We ran MEAM (force field) on L12 Pd3Ti (under uniaxial strain of -1.6% in the [001] direction) and found that its strain energy per atom is 0.820 meV/atom and its uniaxial stress σ (positive in tension) is -1.058 GPa.

We ran PET-MAD-S 1.6 (machine-learned potential) on MgGeN2 (R3m) (+2.4% biaxial strain in the (0001) plane) and found that its strain energy per atom is 14.31 meV/atom and its mean in-plane stress σ∥ (positive = tensile) is 7.556 GPa.

We ran PET-OMat-S (machine-learned potential) on TiAl3-type Ga3Nb (+1.5% (001) biaxial strain, out-of-plane dimension fixed) and found that its strain energy per atom is 7.392 meV/atom and its mean in-plane stress σ∥ (positive = tensile) is 4.650 GPa.

When ordered ZnS0.5Se0.5 (#156) (-0.5% equibiaxial strain in (0001)) is calculated with PBE+D3(BJ), the strain energy per atom is 0.617 meV/atom and the mean in-plane stress σ∥ (positive = tensile) is -0.710 GPa.